DFT results

formula	case	theory	remark	result
adsorbed cyclo-C(CCH)CCHCHCH on the (211) surface of iridium	-	rev-vdW-DF2	this method missed its lab check	E_f (vs. CH4(g), H2(g)) 6.28 eV
Sc(cyclo[C(CH2)CHCHCHCH]) adsorbed on Al/Sc-terminated Al3Sc(111) precovered with 12.1 N per nm²	cell cross-section 1.16 nm^2	rev-vdW-DF2	this method missed its lab check on clean surfaces; the surface itself rearranges; the layer rearranges into a lower form than its reference; may include a further rebuilding of the surface	E_f [reference phases: Sc(s), CH4(g), H2(g)] 2.45 eV; E_ads − E_ads(clean surface), positive if weaker -2.17 eV